DFT results

derived from diffusion Monte Carlo on cohesion (with LDA's fixed nodes) and from the RPA on formation and cohesion (on r2SCAN's orbitals) run on BaBeO2 [Cmce] finished: cohesive energy missed by the RPA = 0.18 eV/atom
derived from diffusion Monte Carlo on cohesion (with LDA's fixed nodes) and from the RPA on formation and cohesion (on r2SCAN's orbitals) run on beryllium carbide (Be2C) [Fm-3m] finished: cohesive energy missed by the RPA = 0.20 eV/atom